Calculated properties

formula & case & method & remark & log10 of the uptake rate on TiN(100) over that on SiO$_2$ at 250 °C & log10 of the uptake rate on TiN(100) over that on SiO$_2$ at 350 °C \\
\hline
bare (100) face of TiN vs. amorphous SiO$_2$ with 4.1 OH per nm² & initial uptake of (2,4-dimethylpentadienyl)(ethylcyclopentadienyl)ruthenium after the inhibitor butanal (100 Pa; a layer with a one-molecule gap in each cell wherever it stays), precursor pressure of 10 Pa & transition-state theory on optB88-vdW//r²SCAN+rVV10 (no better than guessing on published processes) & r2SCAN+rVV10 missed its lab check on sticking probabilities; first steps on ideal surfaces, not a film's selectivity; one patch of a glass that a learned potential made; the slab has a lower form; this approach missed its lab check on selectivity; uptake on SiO2 is rough; uptake on TiN(100) may be too low & -39.4 & -34.1 \\